Simulation summary

r²SCAN run on orthorhombic CaCd3O4 [Cmmm, orthorhombic], (201) surface plane finished: ionization energy = 4.61 eV
r2SCAN+rVV10 run on monoclinic Tl2Hg3Te4 [C2/c, monoclinic], (001) surface plane finished: ionization energy = 4.89 eV
r2SCAN+U run on johannsenite (CaMnSi2O6), (110) surface plane finished: ionization energy = 5.93 eV
r²SCAN run on rhombohedral RbScTe2 [R-3m, rhombohedral], (10-14) surface plane finished: ionization energy = 4.42 eV
r²SCAN run on PbZrO4 [I41/a], (001) surface finished: ionization energy = 7.45 eV
r²SCAN run on monoclinic Ca2P2Se6 [P2_1/c, monoclinic], (011) surface plane finished: ionization energy = 5.81 eV
r2SCAN+rVV10 run on rock-salt PbTe [Fm-3m, cubic], (100) surface plane finished: ionization energy = 4.74 eV; vs lab value: PbTe (Fm-3m): ionisation energy = 5 eV (photoemission threshold)
r2SCAN+rVV10 run on orthorhombic KMnCl3 [Pnma, orthorhombic], (101) surface plane finished: ionization energy = 6.02 eV
r²SCAN run on orthorhombic Ca2BiO2(AsO4) [Cmc2_1, orthorhombic], (130) surface plane finished: ionization energy = 5.19 eV
r²SCAN run on CaRuO4 [P-1], (001) surface finished: ionization energy = 5.92 eV
r²SCAN run on monoclinic Pb3GeO5 [P2_1, monoclinic], (101) surface plane finished: ionization energy = 5.52 eV
r²SCAN run on trigonal PbAs2O6 [P-31m, trigonal], (0001) surface plane finished: ionization energy = 5.63 eV